Simulation summary

zinc-blende SiGe in F-43m, Ir on Si's site, an ordered alloy, in its lowest form at each charge by HSE (remark: not checked against measurements) -> defect level E(+1/0) − E_v, hydrostatic strain with ΔV/V₀ = -1.5% 0.537 eV, defect level E(+1/0) − E_v, hydrostatic strain with ΔV/V₀ = +1.5% 0.538 eV, ε(+1/0) − E_VBM at -2% (001) biaxial strain, lowest-energy orientation 0.314 eV, ε(+1/0) − E_VBM at +2% (001) biaxial strain, lowest-energy orientation 0.295 eV, Fermi level above E_V at which the stable charge state changes between +1 and 0, for the lowest-energy defect orientation at -1% strain under uniaxial stress along [110] 0.442 eV, Fermi level above E_V at which the stable charge state changes between +1 and 0, for the lowest-energy defect orientation at +1% strain under uniaxial stress along [110] 0.438 eV
N-covered (13.8 atoms/nm²), Al/Sc-terminated Al3Sc(111) surface with one C adatom added, 1.16 nm² cell by rev-vdW-DF2 (remark: this method missed its lab check on clean surfaces; the surface itself rearranges; the layer rearranges into a higher form than its reference, and a lower one may exist; an adsorbed atom has sunk below the surface; an adsorbed state may be short-lived; the layer has a lower arrangement that the search missed; the layer is metastable) -> E_form using CH4 gas and H2 gas as references 2.74 eV, coverage-induced change in adsorption energy from the clean surface (positive if weaker) 1.41 eV
reaction Ru(cymene)(tmm)* → Ru(cyclo[C(C(CH3)2)CHCHC(CH3)CHCH])(tmm)* + H* on Ru(0001), cymene: p-cymene, tmm: trimethylenemethane by harmonic transition-state theory on r2SCAN+rVV10//rev-vdW-DF2 (remark: the same calculation in rev-vdW-DF2 missed its lab check on barriers) -> 200 °C forward rate constant, log10(k/s⁻¹) 11.9, 300 °C forward rate constant, log10(k/s⁻¹) 12.0, 400 °C forward rate constant, log10(k/s⁻¹) 12.2, log₁₀(k_−1/s⁻¹), reverse step, per site with θ = 1 for each reacting adsorbate, T = 300 °C -18.4, common logarithm of the reaction probability per molecule striking the surface from the gas at 300 °C 0.0
amorphous oxide with a metal composition of In:Ga:Zn = 5:1:6, O atom (neighbours Zn at 1.91 Å (which has 4 O), Zn at 1.95 Å (4 O), Zn at 1.96 Å (5 O), Zn at 2.34 Å (5 O)), defect-free, quenched sample 1, 1 eV broadening, energy scale calibrated to ZnO's measured peak by LAK with a full core hole on r2SCAN geometries (remark: not checked against measurements; a learned potential made the glass) -> O K-edge XANES peak height (absolute cross section, peak 1 of 2) 1.04 Mb, maximum cross-section σ_max of O K-edge absorption peak 2 of 2 0.48 Mb
a-SiO2 slab with 4.1 surface OH per nm², tetrakis(ethylmethylamido)hafnium adsorbed on a full inhibitor layer of acetic acid (bound by AcOH + OH* → C2H3O2* + H2O; 3.4 per nm²), 1.45 nm² cell by optB88-vdW//r2SCAN+rVV10 (remark: not checked against measurements; one patch of a glass that a learned potential made; the slab has a lower form) -> non-dissociative adsorption energy (negative if bound) -1.30 eV
gaseous tetrakis(ethylmethylamido)hafnium (Hf(NEtMe)4), C atom (bonded to 3 H and N; one of 4 alike), isolated molecule by r2SCAN+rVV10 -> shortest C-H bond distance 1.09 Å, longest C–H bond 1.10 Å, carbon–nitrogen bond length 1.45 Å
B in place of one Si atom 0.3 Å below the Si-terminated C49-TiSi2(021) surface, axes a < c < b, B relaxes off the site by r2SCAN+rVV10 on rescaled rev-vdW-DF2 geometries (remark: the same calculation in rev-vdW-DF2 missed its lab check on pure metals; the real surface would probably be partly covered by its own adatoms) -> energy change on replacing one silicon atom with boron drawn from gaseous BH3 less 3/2 H2, the removed atom going to solid silicon 0.21 eV, energy of the impurity at this site relative to the same kind of site 5.1 Å deep (negative means more stable here) -0.14 eV
monoclinic HfO2, substitutional As on the Hf site, charge -2, spin 1/2, about C1 symmetry, nucleus: O with 3 Hf at 2.05 to 2.15 Å, 2.95 Å from the atom with the most spin by r2SCAN on HSE06 geometries (remark: this charge is never the stable one; in a test radical the isotropic part was over 25% off the all-electron value) -> isotropic part of the ¹⁷O hyperfine tensor -13.1 MHz, uniaxial hyperfine constant b of the oxygen-17 nucleus (A∥ = a + 2b) -1.88 MHz
bare NiSi(010), in the setting Pnma, whose b is the shortest axis, O atom (bonded to H and C, and to Ni of the surface) of intact adsorbed CF3COOH, coverage 0.89 per nm² by RPBE ΔSCF on r2SCAN+rVV10 geometries (remark: not checked against measurements; the thin slab distorts; the surface is metastable, as it has a lower form; at best metastable, as a reacted form is lower) -> O 1s core-electron binding energy shift (ΔCEBE) from the O with bonded neighbours H and C in CF3COOH vapour, once the pre-adsorption work function is added to the surface value -3.50 eV
α-Al2O3 in R-3c, substitutional K on the Al site by DD-RSH-CAM (remark: the host's gap may be too wide) -> transition level ε(3+/2+) measured from the VBM 1.27 eV, transition level ε(3+/2+) measured down from the CBM 8.71 eV, transition level ε(2+/1+) measured from the VBM 1.72 eV, transition level ε(2+/1+) measured down from the CBM 8.26 eV, transition level ε(1+/0) measured from the VBM 2.59 eV, transition level ε(1+/0) measured down from the CBM 7.39 eV
W(110) with 0.9×10¹⁴ Br/cm² on its terrace, etch step *W + *Br → WBr(g) (the W is an adatom, and takes Br from the terrace), 1.13 nm² cell by RPBE//r2SCAN+rVV10 (remark: not checked against measurements; the open-shell product is less sure) -> energy of reaction with the products at infinite separation 6.17 eV, desorption energy of the gaseous reaction product 5.97 eV, desorption energy of the gaseous product from its lowest adsorbed form found 6.33 eV
interstitial H near the interface of SiO2 on the polar faces of 4H-SiC, 7.0 Å into the 4H-SiC from interface 2, the C face, (000-1), of 4H-SiC against SiO2, bonded to 1 C + 1 Si at charge +1, bonded to 4 Si at charge -1 by HISS (remark: one site in one model; a metastable level in HSE06; the same calculation in HSE06 missed its lab check) -> trap energy E_T − E_V for the +1/0 transition, with E_V of 4H-SiC 2.91 eV, trap energy E_T − E_V for the 0/-1 transition, with E_V of 4H-SiC 1.37 eV
the 180° domain wall on (21-30) in wurtzite AlN, an IDB* with a kink every 2½ cells, whose step moves those kinks, at +3% biaxial strain across the polar axis by r2SCAN+rVV10 (remark: this method missed its lab check) -> lattice expansion perpendicular to the wall plane 4 pm
rhombohedral PtTe in R-3m by r2SCAN + Boltzmann transport with electron-phonon scattering (remark: this method missed its lab check on Hall coefficients for a constant mean free path; without dispersion, so weakly bound layers or chains may lie too far apart) -> normal Hall coefficient at 295 K (low field along a, negative for n-type conduction) 1.96 ×10⁻¹⁰ m³/C, 295 K low-field ordinary Hall coefficient (B along c, electrons negative, holes positive) 2.46 ×10⁻¹⁰ m³/C, low-field ordinary Hall constant at 295 K, averaged over field directions (positive if hole-like) 2.13 ×10⁻¹⁰ m³/C, 295 K Hall mobility calculated from directional means (phonon scattering only) 16 cm²/Vs
Cl substituting for Si at the coincidence interface of tetragonal MoSi2(110) with Si-terminated 3C-SiC(111), one solute atom per 0.71 nm², matched at 4:9 surface cells, rotated by 0.1°, SiC strained by -2% and -2.3% by r²SCAN (remark: this method missed its lab check; an idealized interface, with no sites tried inside the SiC; includes a transfer of charge that parted faces wouldn't have) -> Rice-Wang change in cleavage work per impurity atom (negative when embrittling), impurity left on the SiC side of the cleaved interface -2.68 eV, change in interfacial work of separation ΔW_sep per area, solute on the SiC side after fracture -0.61 J/m2
diamond cubic Si in Fd-3m, complex formed by Ge on a lattice site and the C interstitial, charge 0, atom: Si with 1 C at 1.80 Å, 2 Si at 2.32 Å and 1 Ge at 2.50 Å, 1.8 Å from the defect by PBEsol ΔSCF on r2SCAN geometries (remark: such values missed their lab check; one k-point can split like atoms by about 0.3 eV; the frozen core may make Si's shifts 10 to 20% too large) -> ΔE_B(Si 2p) relative to the perfect crystal 0.19 eV